CaNp4O12 (C2/m), 237Np Mössbauer spectrum | DFT (r2SCAN) | average isomer shift relative to NpAl2 -45 mm/s
monoclinic Na4ScNp3N8 (No. 12), Mössbauer hyperfine parameters of 237Np | DFT (r2SCAN) | average isomer shift relative to NpAl2 -41 mm/s
Sr5Np5O19 (P1), 237Np Mössbauer spectrum | DFT (r2SCAN) | average isomer shift relative to NpAl2 -46 mm/s
Np2NCl3 (C2/m), 237Np Mössbauer spectrum | DFT (r2SCAN) | average isomer shift relative to NpAl2 23 mm/s
TlNpPuO6 (C2/m), 237Np Mössbauer spectrum | DFT (r2SCAN) | average isomer shift relative to NpAl2 -58 mm/s
tetragonal Al2Np2O5 (No. 123), Mössbauer hyperfine parameters of 237Np | DFT (r2SCAN) | average isomer shift relative to NpAl2 35 mm/s
monoclinic Rb2NaNp3S8 (No. 7), Mössbauer hyperfine parameters of 237Np | r2SCAN+rVV10 | average isomer shift relative to NpAl2 -8 mm/s
triclinic NpI2Cl5 (No. 2), Mössbauer hyperfine parameters of 237Np | r2SCAN+rVV10 | average isomer shift relative to NpAl2 -5 mm/s
Rb2PaNp3O12 (P-1), 237Np Mössbauer spectrum | DFT (r2SCAN) | average isomer shift relative to NpAl2 -52 mm/s
monoclinic UNp2HfN4 (No. 10), Mössbauer hyperfine parameters of 237Np | DFT (r2SCAN) | average isomer shift relative to NpAl2 1 mm/s
Rb2CoNp3O12 (P1), 237Np Mössbauer spectrum | DFT (r2SCAN) | average isomer shift relative to NpAl2 -66 mm/s
rhombohedral NpCo2 (No. 160), Mössbauer hyperfine parameters of 237Np | DFT (r2SCAN) | average isomer shift relative to NpAl2 -22 mm/s